monoclinic ZrO₂, space group P21/c, doped with magnesium (3.12% of cation sites) and containing 1.56% compensating oxygen vacancies, σ = 0, single SQS configuration, Zr₃₁MgO₆₃; r2SCAN meta-GGA (remark: not checked against measurements); mean optical permittivity: 4.77